First-principles data

Cu2WSe4 [I-42m] by hybrid DFT (HSE06) -> mean atomic volume 26.8 Å^3/atom